First-principles data

| formula | space group | functional | mean atomic volume [Å³/atom] |
|---|---|---|---|
| Ni6Ga4AlTl | I4/mmm | r²SCAN | 12.6 |